1. orthorhombic intermetallic LiLaSn2(001) in #63, 11.3 Å thick film: DFT-r2SCAN γ_surf 0.68 J m⁻²
2. tetragonal lanthanum iridium germanide LaIr2Ge in #141, Si_Ge, 25% Si doping: optB88-vdW average DOS within approximately ±0.4 eV of the Fermi level 0.405 states/eV per atom
3. ZnInGeAs3 in Cm, (010) surface, 6.1 Å film: DFT-PBEsol γ_surf 0.64 J m⁻²
4. cubic intermetallic CaLaPdAu(110) in #216, 10.2 Å thick film: DFT-PBEsol WF 2.78 eV
5. rhombohedral CoPdGe2Si2(11-20) in #160, 7.9 Å thick film: DFT-r2SCAN γ_surf 1.15 J m⁻²
6. triclinic Sc4Cr2MnReC2Si4 in #1: DFT-PBEsol E_form -0.63 eV/atom
7. monoclinic Zn6SeTe5 in #8, Au_Zn (site 3 of 6), 1/18 substitution: DFT-HSE06 (remark: doubtful: it includes the strain energy of another functional's geometry) substitution energy 2.07 eV
8. La2GaN3 in C2/c, (001) surface, 11.9 Å film: DFT-HSE06 calculated direct gap E_g,dir 2.573 eV
9. tetragonal barium gold tin germanide Ba2Au3Sn4Ge in #115, neutral V_Au (5-fold site), 30-atom cell, chemical potentials of the pure elements: DFT-HSE06 (remark: doubtful: it includes the strain energy of another functional's geometry) ΔE_f 1.47 eV
10. clinopyroxene MgGeO3, Pb_Mg (site 1 of 2), 25% Pb doping: DFT-HSE06 lattice parameter along the a axis 9.922 Å, lattice parameter b 9.648 Å, c-axis lattice parameter 5.274 Å, average distance from the impurity site to the 6 nearest atoms 2.467 Å, ΔV_atom/V_atom 13.13 %
11. monoclinic AsP3 in #8, freestanding sheet, 3 monolayers: rVV10 (remark: doubtful) electron affinity (EA) 5.07 eV
12. delta-AuSn in P63/mmc: r2SCAN+D3(BJ)-ATM average DOS within approximately ±0.4 eV of the Fermi level 0.315 states/eV per atom